We ran optB88-vdW on HfNb2Zr3GeSi2 in Amm2 (remark: doubtful: it includes the strain energy of another functional's geometry) and found that its heat of formation is -0.50 eV/atom. We ran HSE06 hybrid DFT on Pb-site Sn (site 2 of 4) in ordered PbS0.125Te0.875 in P-1 (1-in-16 replacement) and found that its ΔE_sub is 0.37 eV. When PtNb2Se6 in C2/m is calculated with rMS-RPBEl, the DOS near E_F (about ±0.4 eV) is 0.199 states/eV per atom. When C-site N (next to 3 Mn and 3 Ti) in MnTi3C2As2 in P3m1 (1-in-8 replacement) is calculated with HSE06 hybrid DFT (remark: doubtful: it includes the strain energy of another functional's geometry), the ΔE_sub is -1.36 eV. We ran DFT (PBEsol) on Nb5Mo4Cu in P4/mmm and found that its DOS near E_F (about ±0.2 eV) is 0.741 states/eV per atom, its Voigt–Reuss–Hill shear modulus is 79.60 GPa, its VRH-averaged elastic modulus E is 213.0 GPa, its c11 is 368.4 GPa, its c12 is 156.8 GPa and its c13 is 145.4 GPa. We ran r2SCAN+D3(BJ) on Br-site S in NbBr2I2 in Immm (1-in-12 replacement) and found that its theoretical largest spacing between adjacent energy levels near the Fermi level is 0.892 eV and its theoretical gap between the highest occupied and lowest unoccupied levels is 0.892 eV. We ran MS0 on a neutral Mg vacancy (site 3 of 3) in SrMg3SnN4 in Cm (27-atom cell, from the pure elements) (remark: doubtful: it includes the strain energy of another functional's geometry) and found that its formation enthalpy is 5.53 eV. We ran HSE06 hybrid DFT on CsRbK2Sr4Bi4 in I4mm and found that its heat of formation is -0.79 eV/atom.